Simulation summary

Crystal	Theory	Remark	0 K thermochemical threshold energy [eV]
the gas-phase ion-pair formation e⁻ + InBr3(PMe3) → InBr3⁻ + PMe3⁺ + e⁻	r2SCAN-D4//ωB97X-D3(BJ)	not checked against measurements	6.46